We ran r2SCAN on Li5Mn2CuP4 (space group No. 82) and found that its density ρ is 2.96 g cm⁻³, its cohesive energy is 3.27 eV atom⁻¹ and its N(E_F) is 0.225 per eV per atom.